Calculated properties

compound & space group & functional & static permittivity & experiment \\
\hline
Ag$_2$HgSiSeS$_3$ & Cm & r²SCAN & 13.8 & - \\
cotunnite-type calcium hydride & - & r²SCAN & 10.9 & - \\
Ba3BiO3Cl3 & Pnma & r2SCAN and r2SCAN+rVV10 & 9.2 & - \\
zinc selenite & Pnma & r²SCAN & 15.4 & - \\
zirconia & Pnma & r²SCAN & 17.9 & ZrO2 (phase not stated): static permittivity = 25 (approximate value) \\
potassium nickel trichloride & P6$_3$cm & r2SCAN+U and HSE06 & 8.6 & - \\
NaBS$_2$O$_8$ & P2/c & r²SCAN & 4.7 & - \\
half-Heusler ZrCoBi & - & r²SCAN & 28.2 & - \\
C10H8Cl2MnN2 & Pban & r2SCAN+rVV10 and HSE06 & 4.4 & - \\
SrGeTeO$_6$ & P$\bar{3}$1c & r²SCAN & 9.1 & - \\
BaGa$_4$Sb$_2$O$_{12}$ & I4/m & r²SCAN & 13.6 & - \\
Sr$_2$Pt(OH)$_8$ & P2$_1$/c & r²SCAN & 8.1 & - \\